{"formula": "clean Mo(110) vs. β-Si3N4(0001) bearing 6.0 OH/nm² and 6.0 NH/nm²", "case": "initial uptake of Mo(C6H6)2 with no inhibitor, precursor at 10 Pa", "xc": "transition-state theory on rev-vdW-DF2//r2SCAN+rVV10 (no better than guessing on published processes)", "remark": "this method missed its lab check on sticking probabilities; first steps on ideal surfaces, not a film's selectivity; the limits are for a further step that takes 1 s or no time; the slab has a lower form; this approach missed its lab check on selectivity; uptake on Mo(110) may be too high; uptake on hydroxylated Si3N4 may be too low", "lower limit of log10 of the uptake rate on Mo(110) over that on hydroxylated Si3N4 (150 °C)": 15.5, "lower limit of log10 of the uptake rate on Mo(110) over that on hydroxylated Si3N4 (250 °C)": 13.3, "lower limit of log10 of the uptake rate on Mo(110) over that on hydroxylated Si3N4 (350 °C)": 11.8, "upper limit of log10 of the uptake rate on Mo(110) over that on hydroxylated Si3N4 (150 °C)": 17.8, "upper limit of log10 of the uptake rate on Mo(110) over that on hydroxylated Si3N4 (250 °C)": 17.8, "upper limit of log10 of the uptake rate on Mo(110) over that on hydroxylated Si3N4 (350 °C)": 17.7}
{"formula": "amorphous HfO2 with 6.7 OH/nm²", "case": "reaction Ru(tmm)(CO)3 → Ru(tmm)(CO)2* + CO (Ru(tmm)(CO)3 = tricarbonyl(trimethylenemethane)ruthenium) at a full inhibitor layer of aniline (bound by aniline + OH* → C6H6N* + H2O; 4.2 per nm²), less one molecule per cell,, 1.19 nm² cell", "xc": "ωB97M-V//r2SCAN+rVV10", "remark": "not checked against measurements; one patch of a glass that a learned potential made", "reaction energy (from the separated reactants to the separated products) [eV]": 1.23}
{"formula": "H/Ru(0001) (θ = 1 ML, fcc hollows)", "case": "reaction HfCl4 → HfCl3* + Cl*, 1.01 nm² cell", "xc": "r2SCAN+rVV10", "Hf-Cl distance at the transition state (a bond that the reaction breaks) [Å]": 3.21, "lower bound on the transition state's imaginary frequency [cm-1]": 61, "zero-point correction to the transition-state energy (relative to the separated reactants) [eV]": 0.04}
{"formula": "gaseous AlI3", "case": "name: aluminium triiodide", "xc": "ωB97X-D3(BJ)", "Al-I distance (center to ligand) [Å]": 2.426, "I-Al-I angle [degrees]": 120}
{"formula": "bare TiN(100)", "case": "reaction Ru(EtCp)(dmpd) → Ru(dmpd)* + EtCp* (Ru(EtCp)(dmpd) = (2,4-dimethylpentadienyl)(ethylcyclopentadienyl)ruthenium) at a full inhibitor layer of butylphosphonic acid (bound by BuPO3H2 → PC4H10O3* + ½ H2; 5.6 per nm²), 1.78 nm² cell, gas at 10 Pa", "xc": "transition-state theory on rev-vdW-DF2//r2SCAN+rVV10", "remark": "not checked against measurements; a surface atom is drawn up, over an unknown barrier; from a constrained structure, not a true saddle; its electronic state is in doubt; the final products' energy is unknown; with estimated vibrations", "log10 of the net rate per site in s⁻¹, ignoring competing reactions (150 °C)": -132.1, "log10 of the net rate per site in s⁻¹, ignoring competing reactions (250 °C)": -107.1, "log10 of the net rate per site in s⁻¹, ignoring competing reactions (350 °C)": -90.0}
{"formula": "hexagonal GaN", "case": "defect pair of an interstitial H atom and a N interstitial, charge 0, C1 symmetry, atom: the defect's H, with 1 N as neighbours", "xc": "DFT (r2SCAN)", "distance H···N (to the nearest acceptor that the N-H faces) [Å]": 2.11, "distance N···N (to the nearest acceptor that the N-H faces) [Å]": 3.01, "angle N-H···N (to the nearest acceptor that the N-H faces) [degrees]": 146}
{"formula": "H solute occupying an interstice in the Σ3 (111)/[1-10] symmetric tilt GB of bcc Mo", "case": "one H atom per 0.17 nm² of boundary, pulled along its normal at 0 K with the lateral lattice held, 30-site bicrystal 4.5 Å across at its narrowest with boundaries 14 Å apart", "xc": "RPBE", "remark": "not checked against measurements", "change in the ideal tensile strength from the clean boundary's [%]": -12.0}
{"formula": "fcc Cu", "case": "Cu vacancy", "xc": "DFT (PBEsol)", "remark": "this method missed its lab check", "change in formation energy at a hydrostatic volume change of -1.5% [meV]": -65, "change in formation energy at a hydrostatic volume change of +1.5% [meV]": 58, "change in formation energy at -2% biaxial strain in the (111) plane [meV]": -130, "change in formation energy at +2% biaxial strain in the (111) plane [meV]": 82, "change in formation energy at -1% strain under uniaxial stress along [100] [meV]": -8, "change in formation energy at +1% strain under uniaxial stress along [100] [meV]": 6}
{"formula": "Ir(111) with one fcc-bound O atom per four top-layer Ir atoms (2×2 periodicity)", "case": "F atom (bonded to Ir of the surface; F-surface Ir 1.94 Å) of reacted NF3 (split into NO (with O from the slab, with no bond to the surface) and 3 × F (on Ir)), coverage 0.98 per nm²", "xc": "r2SCAN ΔSCF on r2SCAN+rVV10 geometries", "remark": "its lab check passed, but had no case like this; other products may be lower", "core-level F 1s binding energy (from the Fermi level, calibrated to one measured line) [eV]": 681.80}
{"formula": "gaseous RhF4⁺", "case": "singlet, cation of: rhodium tetrafluoride", "xc": "ωB97M-V//ωB97X-D3(BJ)", "remark": "a ground state's spin is unsure", "electronic energy of the triplet relative to the singlet [eV]": 0.26}
{"formula": "atomic F adsorbed on Si-terminated IrSi(011) (axes b < a < c)", "case": "1.57 nm² cell", "xc": "optB88-vdW//rev-vdW-DF2", "remark": "not checked against measurements; the surface itself rearranges; at best metastable in rev-vdW-DF2; may be far too high, as forms that rebuild the surface were set aside", "mean formation energy per adsorbate (12.7 per nm², against F2(g)) [eV]": -3.54}
{"formula": "β-Ga2O3", "sg": "C2/m", "case": "As on the Ga site, octahedral Ga site, charge +2", "xc": "hybrid DFT (HSE06)", "on-site force constant of As (softest direction) [eV/Å²]": 30.4, "on-site force constant of As (intermediate direction) [eV/Å²]": 34.3, "on-site force constant of As (stiffest direction) [eV/Å²]": 36.8}
{"formula": "β-Si3N4(0001) with 6.0 NH2 and 6.0 NH per nm²", "case": "N atom (in C3H12HfN3; bonded to 2 H and Hf; one of 2 alike) of the adsorbed product of the step N-Hf(NH2)(NEtMe)2* + NH3 → N-Hf(NH2)2(NEtMe)* + HNEtMe (earlier: Hf(NEtMe)4 binds at N-H and loses NEtMe as HNEtMe, then NH3 replaces the grafted group's NEtMe with NH2, releasing HNEtMe), coverage 0.67 per nm²", "xc": "r2SCAN ΔSCF on r2SCAN+rVV10 geometries", "remark": "not checked against measurements; the product may have lower forms", "core-level N 1s binding-energy shift (relative to N bonded to 3 H in gaseous NH3) [eV]": -4.19, "initial-state part of the N 1s shift (relative to N bonded to 3 H in gaseous NH3) [eV]": -1.67, "final-state (screening) part of the N 1s shift (relative to N bonded to 3 H in gaseous NH3) [eV]": -2.52}
{"formula": "gaseous NiCl2(NHMe2)", "case": "name: dichloro(dimethylamine)nickel", "xc": "B2GP-PLYP-D3(BJ)//ωB97X-D3(BJ)", "remark": "not checked against measurements; a ground state's spin is unsure", "adiabatic ionization energy (the cation is in loosely held pieces) [eV]": 9.42}
{"formula": "extra Sb atom in amorphous fluorosilicate glass (SiOF) with 7% F", "case": "Fermi level at mid-gap", "xc": "HSE06 on r2SCAN geometries", "remark": "not checked against measurements; the glass is a bond-switching model", "most stable charge state [e]": 0.00}
{"formula": "elementary step TiF4* + AlH3* → AlH3F* + TiF3* on Al-terminated Al3Ti(110)", "xc": "harmonic transition-state theory on RPBE//rev-vdW-DF2", "log10 of the forward rate constant in s⁻¹ (200 °C, per site at unit coverages)": 2.5, "log10 of the forward rate constant in s⁻¹ (300 °C, per site at unit coverages)": 4.3, "log10 of the forward rate constant in s⁻¹ (400 °C, per site at unit coverages)": 5.6, "log10 of the backward rate constant in s⁻¹ (300 °C, per site at unit coverages)": 9.0}
{"formula": "zinc-blende GaAs", "sg": "F-43m", "case": "C on As's site next to interstitial H, charge 0", "xc": "DFT (r2SCAN)", "Bader charge of Ga (mean over 3 atoms 2.2 Å from the defect's centre) [e]": 0.83, "Bader charge of Ga (one atom 2.7 Å from the defect's centre) [e]": 0.64, "Bader charge of As (mean over 7 atoms 3.9 Å from the defect's centre) [e]": -0.67, "Bader charge of As (mean over 3 atoms 4.2 Å from the defect's centre) [e]": -0.68}
{"formula": "180° wall with an (010) wall plane in the polar o-phase (Pca2_1) of Hf0.750Ce0.250O2", "case": "with the tetragonal pattern reversed and the polar layers in register, which is locally Pbca, one random arrangement of 168 sites", "xc": "LDA on r2SCAN+rVV10 geometries", "remark": "not checked against measurements", "wall energy [mJ/m²]": -15, "mean barrier for the wall to move one step, held flat (with oxygen crossing the cation plane) [mJ/m²]": 377}
{"formula": "pristine (0001) face of the α polymorph of Al2O3", "case": "ordered monolayer of the carboxylic acid C13H10O2 (R-COOH → RCOO* + H*, R = biphenyl-4-yl, H* on a surface anion)", "xc": "rev-vdW-DF2", "remark": "not checked against measurements; a small difference, which magnifies errors", "reaction energy per added molecule (on going from 2.56 to 3.41 per nm², negative if favourable) [eV]": -3.5, "reaction energy per added molecule (on going from 3.41 to 5.11 per nm², negative if favourable) [eV]": -2.5}
{"formula": "amorphous multicomponent oxide with In, Ga and Zn cations in a mole ratio of 1:3:6", "case": "O atom (bonded to 1 In, 1 Ga and 1 Zn; 3.73 Å from the defect) at an O vacancy holding one H (charge -1; as H on metal; the missing O was bonded to 1 Ga and 2 Zn; nearest metals Ga at 1.5 Å, Zn at 1.7 Å, Zn at 1.8 Å, Zn at 2.7 Å and Ga at 3.3 Å)", "xc": "HSE06 on r2SCAN geometries", "remark": "such values missed their lab check; a learned potential made the glass; metals trap two of the electrons, and in HSE06 such forms are almost never as stable as charge +1", "quadrupole coupling C_Q of ¹⁷O [MHz]": 5.04}
{"formula": "amorphous multicomponent oxide with In, Ga and Zn cations in a mole ratio of 1:2:1", "case": "Ga atom (with a share of the trapped electrons; neighbours O at 1.88, 2.01 and 2.04 Å; nearest metal Ga at 2.52 Å; 1.55 Å from the defect) at an O vacancy (charge 0; the missing O was bonded to 3 Ga; nearest metals Ga at 1.5 Å, Ga at 1.7 Å, Ga at 2.6 Å, Ga at 3.4 Å and Zn at 3.4 Å)", "xc": "HSE06 ΔSCF on r2SCAN geometries", "remark": "not checked against measurements; a learned potential made the glass", "core-level Ga 2p binding-energy shift (relative to its element's mean in the defect-free film) [eV]": -0.01}
{"formula": "amorphous Si2N2O with 1.7 NH2, 3.4 OH and 3.4 NH per nm²", "case": "reaction N-H* + Ru(tmm)(CO)3 → N-Ru(CO)3(tmm·H)* (Ru(tmm)(CO)3 = tricarbonyl(trimethylenemethane)ruthenium), 1.18 nm² cell, gas at 10 Pa", "xc": "transition-state theory on optB88-vdW//r2SCAN+rVV10", "remark": "r2SCAN+rVV10 missed its lab check on sticking probabilities; a lower path may exist; its edge-sharing tetrahedra may be unusually reactive; one patch of a glass that a learned potential made; the slab has a lower form; with estimated vibrations", "log10 of the rate constant of the reaction from the adsorbed state in s⁻¹ (250 °C)": -1.0}
{"formula": "amorphous Ga-Zn mixed oxide with a molar Ga-to-Zn ratio of 2:1", "case": "Ga atom (bonded to 4 O; 3.81 Å from the defect) at an O vacancy (charge 0; the missing O was bonded to 3 Ga; nearest metals Ga at 1.4 Å, Ga at 1.6 Å, Ga at 2.3 Å, Zn at 3.2 Å and Ga at 3.3 Å)", "xc": "HSE06 on r2SCAN geometries", "remark": "such values missed their lab check; a learned potential made the glass", "quadrupole coupling C_Q of ⁷¹Ga [MHz]": -13.1}
{"formula": "BaPtSb", "sg": "P-6m2", "case": "r2SCAN structure", "xc": "PBEsol + Boltzmann transport with a constant mean free path", "remark": "the same calculation in r2SCAN missed its lab check; without dispersion, so weakly bound layers or chains may lie too far apart; so anisotropic that a polycrystal's value can lie far from the mean", "apparent carrier density from the size of the mean Hall coefficient at 295 K [×10²² cm⁻³]": 0.955, "Hall mobility at 295 K per nm of mean free path [cm²/(V s)]": 3.64}